Computed values

Q: What does r2SCAN molecular dynamics give for the recoil ejection of Ge from the surface of bare Ge(100) p(2x2) slab with tilted dimers (θ = 50° from the outward normal, φ random over open azimuths, highest atom Ge with 3 Ge-Ge surface bonds, E_R = 11.08 eV, 1.28 nm² cell, T = 0 K, one trajectory)?
A: The greatest force pulling the Ge back is 2.40 eV/Å, the rise of the Ge at the greatest force is 0.84 Å, the angle of its flight from the normal (as the Ge comes clear) is 76 degrees, the kinetic energy of its lateral motion (as the Ge comes clear) is 5.33 eV, the kinetic energy of the slab (as the Ge comes clear) is 0.23 eV and the largest displacement in the slab (as the Ge comes clear) is 0.74 Å.